{"compound": "Cu6Au8Ga", "space_group": "R-3", "method": "r2SCAN meta-GGA", "minimum Cu–Ga interatomic distance [Å]": 2.47, "minimum Cu–Au interatomic distance [Å]": 2.60}
{"compound": "Zn2Mg4ScY", "space_group": "P-4m2", "method": "r2SCAN meta-GGA", "wavelength at the reflectance minimum [nm]": 520, "reflectance at the dip [%]": 51}
{"compound": "BaIn2O4", "space_group": "Fd-3m", "method": "r2SCAN shifted to the HSE06 gap", "direct absorption onset at α = 10 μm⁻¹ [eV]": 4.51, "direct optical absorption coefficient α at λ = 589 nm [per μm]": 0.00, "theoretical maximum power conversion efficiency of a 0.5 μm thick solar cell from direct absorption [%]": 0.8}
{"compound": "Al8Cu4Pr", "space_group": "I4/mmm", "method": "r2SCAN meta-GGA", "average Bader volume of Pr [Å³]": 20.1, "average Bader volume of Cu [Å³]": 18.1, "average Bader volume of Al [Å³]": 13.3}
{"compound": "CuNbSc2", "space_group": "P4/mmm", "method": "r2SCAN meta-GGA", "CIELAB lightness L*": 81, "color coordinate a*": -2, "b* value": 9, "CIELAB chroma C*": 9}
{"compound": "Ag6LaBa2", "space_group": "P6/mmm", "method": "r2SCAN meta-GGA", "bulk modulus K [GPa]": 42}
{"compound": "ordered W0.5Mo0.5Ru3", "space_group": "P-6m2", "method": "r2SCAN meta-GGA", "unscreened plasma energy of the conduction electrons [eV]": 5.83, "lowest of the three principal unscreened plasma energies [eV]": 5.09, "lowest plasmon energy ħω_pl [eV]": 11.06, "absorptance averaged over the solar spectrum in the opaque limit [%]": 32, "T_lum (film thickness 10 nm) [%]": 9, "spectral extent of optical hyperbolicity [eV]": 0.00}
{"compound": "TaOI2", "space_group": "C2/m", "method": "r2SCAN+rVV10", "stiffness coefficient c46 [GPa]": -2.5}